Calculated properties

We ran r2SCAN+U on a (11-20)-oriented surface of rhombohedral FeBiO3 (on: cation) and found that its adsorption energy of CO on a metal or metalloid ion is -0.35 eV.

We ran DFT-r2SCAN on the (100) surface of K2V3O8 in P4bm and found that its adsorption energy of CO on a metal or metalloid ion is -0.25 eV.

When a (11-20)-oriented surface of IrBa4O6 in R-3c is calculated with DFT-r2SCAN, the adsorption energy of CO on a metal or metalloid ion is -0.40 eV.

When a (001)-oriented surface of Fe7Si4O16 in P21/c (on: cation) is calculated with r2SCAN+U, the adsorption energy of CO on a metal or metalloid ion is -0.98 eV, the adsorption energy of H2O on a metal or metalloid ion is -1.28 eV and the adsorption energy of CO on a metal or metalloid ion less that of H2O is 0.30 eV.

When a (010)-oriented surface of HfSrO3 in Pnma is calculated with DFT-r2SCAN, the adsorption energy of CO on a metal or metalloid ion is -0.45 eV.

When a (101)-oriented surface of GaAg2BO4 in I-4 (on: cation) is calculated with DFT-r2SCAN, the adsorption energy of CO on a metal or metalloid ion is -0.89 eV.

We ran r2SCAN+rVV10 on a (010)-oriented surface of MoLuO4 in P2/c (on: cation) and found that its adsorption energy of CO on a metal or metalloid ion is -0.51 eV, its adsorption energy of H2O on a metal or metalloid ion is -1.15 eV and its adsorption energy of CO on a metal or metalloid ion less that of H2O is 0.64 eV.

When a (10-14)-oriented surface of VCaO2 in R-3m (on: cation, u: V 3) is calculated with r2SCAN+U with 3 eV on V, the adsorption energy of CO on a metal or metalloid ion is -0.77 eV.

We ran DFT-r2SCAN on the (11-2) surface of MgV3O9 in C2/c and found that its adsorption energy of CO on a metal or metalloid ion is -0.41 eV.

We ran DFT-r2SCAN on a (001)-oriented surface of TaHoCa2O6 in P21/c (on: cation) and found that its adsorption energy of CO on a metal or metalloid ion is -0.44 eV.

We ran r2SCAN+U on a (10-12)-oriented surface of FeLaTeO6 in P-31c and found that its adsorption energy of CO on a metal or metalloid ion is -0.37 eV.

When a (01-12)-oriented surface of RhSc3O6 in R-3 (on: cation) is calculated with DFT-r2SCAN, the adsorption energy of CO on a metal or metalloid ion is -2.01 eV.